Computed values

## a-SiO2 with an OH site density of 4.1 sites/nm², reaction [C2H2N3]* + Hf(NMe2)4 → NMe2* + [C2H2N3]Hf(NMe2)3 (Hf(NMe2)4 = tetrakis(dimethylamido)hafnium) at a full inhibitor layer of 1,2,4-triazole (bound by triazole + OH* → C2H2N3* + H2O; 3.4 per nm²), less one molecule per cell,, 1.45 nm² cell, gas at 10 Pa
transition-state theory on r2SCAN+rVV10 results
remark: not checked against measurements; one patch of a glass that a learned potential made; the slab has a lower form; with estimated vibrations
log10 of the pre-exponential factor for the reaction from the adsorbed state in s⁻¹ at 250 °C: 13.1
log10[k(250 °C)/s⁻¹] for the adsorbed precursor state reacting: 8.7

## bare Cu(111), reaction Si(nPr)Cl3 → SiC3H7Cl2* + Cl* (Si(nPr)Cl3 = trichloro(propyl)silane), 0.88 nm² cell, gas at 10 Pa
transition-state theory on r2SCAN+rVV10 results
remark: this method missed its lab check on sticking probabilities; with estimated vibrations
log10 of the pre-exponential factor for the reaction from the adsorbed state in s⁻¹ at 250 °C: 12.8
log10[k(250 °C)/s⁻¹] for the adsorbed precursor state reacting: 3.1

## clean (110) surface of tungsten, reaction [C4H7O]* + Mo(PhEt)2 → [C4H7O]Mo(PhEt)* + PhEt (Mo(PhEt)2 = bis(ethylbenzene)molybdenum) at a full inhibitor layer of butanal (bound by butanal → C4H7O* + ½ H2; 4.0 per nm²), less one molecule per cell,, 1.48 nm² cell, gas at 10 Pa
transition-state theory on r2SCAN+rVV10 results
remark: not checked against measurements; from a constrained structure, not a true saddle; the true top may be higher; with estimated vibrations
log10 of the pre-exponential factor for the reaction from the adsorbed state in s⁻¹ at 250 °C: 11.6
log10[k(250 °C)/s⁻¹] for the adsorbed precursor state reacting: -0.4

## a-HfO2 with an OH site density of 6.7 sites/nm², reaction SiMe2(NMe2)2 → SiMe2(NMe2)* + NMe2* (SiMe2(NMe2)2 = bis(dimethylamino)dimethylsilane), 1.19 nm² cell, gas at 10 Pa
transition-state theory on r2SCAN+rVV10 results
remark: this method missed its lab check on sticking probabilities; one patch of a glass that a learned potential made; with estimated vibrations
log10 of the pre-exponential factor for the reaction from the adsorbed state in s⁻¹ at 250 °C: 11.0
log10[k(250 °C)/s⁻¹] for the adsorbed precursor state reacting: -1.9

## amorphous Si3N4 with 4.3×10¹⁴ cm⁻² NH2 and 4.3×10¹⁴ cm⁻² NH, reaction [C2H3O2]* + MoO2Br2 → Br* + [C2H3O2]MoO2Br at a full inhibitor layer of acetic acid (bound by AcOH + NH2* → C2H3O2* + NH3; 4.3 per nm²), 1.16 nm² cell, gas at 10 Pa
transition-state theory on r2SCAN+rVV10 results
remark: not checked against measurements; from a constrained structure, not a true saddle; its edge-sharing tetrahedra may be unusually reactive; one patch of a glass that a learned potential made; the slab has a lower form; with estimated vibrations
log10 of the pre-exponential factor for the reaction from the adsorbed state in s⁻¹ at 400 °C: 13.2
log10[k(400 °C)/s⁻¹] for the adsorbed precursor state reacting: -5.2

## TiN (100), bare, reaction IMe → C5H7N2* + H* (by C-H scission, with the H going to the surface's N; IMe = 1,3-dimethylimidazol-2-ylidene), 1.16 nm² cell, gas at 10 Pa
transition-state theory on r2SCAN+rVV10 results
remark: this method missed its lab check on sticking probabilities; with estimated vibrations
log10 of the pre-exponential factor for the reaction from the adsorbed state in s⁻¹ at 250 °C: 12.2
log10[k(250 °C)/s⁻¹] for the adsorbed precursor state reacting: 3.5

## bare Mo(110), reaction MoO2(acac)2 → C10H13MoO6* + H* (by C-H scission; MoO2(acac)2 = bis(acetylacetonato)dioxomolybdenum) at a full inhibitor layer of acetylacetone (enol) (bound by Hacac → C5H7O2* + ½ H2; 3.3 per nm²), 1.54 nm² cell, gas at 10 Pa
transition-state theory on r2SCAN+rVV10 results
remark: not checked against measurements; an unconfirmed saddle; with estimated vibrations
log10 of the pre-exponential factor for the reaction from the adsorbed state in s⁻¹ at 250 °C: 9.4
log10[k(250 °C)/s⁻¹] for the adsorbed precursor state reacting: -9.8

## clean (0001) surface of cobalt, reaction MoO2Cl2 → MoO2Cl* + Cl* at a full inhibitor layer of acetic acid (bound by AcOH → C2H3O2* + ½ H2; 6.8 per nm²), 1.47 nm² cell, gas at 10 Pa
transition-state theory on r2SCAN+rVV10 results
remark: not checked against measurements; from a constrained structure, not a true saddle; the adsorbed precursor is ionized, so this holds only at about one per cell; the top may be a constrained point on the way into the layer; with estimated vibrations
log10 of the pre-exponential factor for the reaction from the adsorbed state in s⁻¹ at 400 °C: 12.2
log10[k(400 °C)/s⁻¹] for the adsorbed precursor state reacting: 5.3

## bare Ru(0001), reaction Ru(cymene)(chd) → Ru(cymene)* + chd* (Ru(cymene)(chd) = (1,3-cyclohexadiene)(p-cymene)ruthenium) at a full inhibitor layer of acetylacetone (enol) (bound by Hacac → C5H7O2* + ½ H2; 2.5 per nm²), 1.57 nm² cell, gas at 10 Pa
transition-state theory on r2SCAN+rVV10 results
remark: not checked against measurements; from a constrained structure, not a true saddle; its electronic state is in doubt; the inhibitors move aside, over an unknown barrier; with estimated vibrations
log10 of the pre-exponential factor for the reaction from the adsorbed state in s⁻¹ at 250 °C: 12.3
log10[k(250 °C)/s⁻¹] for the adsorbed precursor state reacting: -21.9

## a-Al2O3 with an OH site density of 7.2 sites/nm², reaction Ru(tmm)(CO)3 → Ru(tmm)(CO)2* + CO (Ru(tmm)(CO)3 = tricarbonyl(trimethylenemethane)ruthenium) at a full inhibitor layer of acetic acid (bound by AcOH + OH* → C2H3O2* + H2O; 5.4 per nm²), 1.11 nm² cell, gas at 10 Pa
transition-state theory on r2SCAN+rVV10 results
remark: not checked against measurements; a higher saddle may lie on the way; a surface atom is drawn up, over an unknown barrier; an unconfirmed saddle; one patch of a glass that a learned potential made; the reference layer relaxed to a lower form; the slab has a lower form; with estimated vibrations
log10 of the pre-exponential factor for the reaction from the adsorbed state in s⁻¹ at 250 °C: 13.4
log10[k(250 °C)/s⁻¹] for the adsorbed precursor state reacting: -15.9

## amorphous MoO3 surface bearing 4.1 OH groups per square nanometer, a model of the native oxide on Mo metal, reaction O-H* + MoOCl4 → O-MoCl4(OH)*, 1.46 nm² cell, gas at 10 Pa
transition-state theory on r2SCAN+rVV10 results
remark: this method missed its lab check on sticking probabilities; an upper limit; from a constrained structure, not a true saddle; one patch of a glass that a learned potential made; with estimated vibrations
log10 of the pre-exponential factor for the reaction from the adsorbed state in s⁻¹ at 250 °C: 12.5
log10[k(250 °C)/s⁻¹] for the adsorbed precursor state reacting: 0.8

## native copper oxide modeled as Cu2O(100) with 5.6 bridging OH nm⁻², reaction HfCl4 → HfCl3* + Cl* at a full inhibitor layer of 3-hexyne (bound by hexyne + H* → C6H11*; 2.8 per nm²), less one molecule per cell,, 1.43 nm² cell, gas at 10 Pa
transition-state theory on r2SCAN+rVV10 results
remark: not checked against measurements; from a constrained structure, not a true saddle; with estimated vibrations
log10 of the pre-exponential factor for the reaction from the adsorbed state in s⁻¹ at 250 °C: 13.2
log10[k(250 °C)/s⁻¹] for the adsorbed precursor state reacting: 11.5